Calculated properties

Compound & Symmetry & Theory & min. optical phonon freq. at Γ (imag. as negative) [cm-1] \\
\hline
CdTiN$_2$ & #166 & AM05 & -173.6 \\